Computed values

Formula; Symmetry; System; Theory; Result
orthorhombic DyAl2PBr6; Ccce; -; r2SCAN+rVV10; "D_calc 3.77 g/cc; energy above the convex hull of competing phases 141 meV atom⁻¹"
Zr4Ti3TaMn12Ni4; R3; -; r²SCAN; average volume per atom 14.9 A^3/atom
Mn3SiO8; Pmc21; -; r2SCAN+U; "E(lowest collinear) − E(spin spiral) 0.0 meV per magnetic atom; portion of the energy cost of twisting the magnetic order offset by frustrated couplings 20 %; deviation from collinearity of the nearest mutually rotated spins in the spin spiral 0.00 degrees; spin-spiral rotation angle per unit length 0 ° per nm"
CaC2; P-1; (1-11) surface; r²SCAN; ionization potential (IP) 3.20 eV